Calculated properties

DFT-PBEsol run on NaAc2FeSe6 (Fm-3m) finished: E_form = -1.0 eV per atom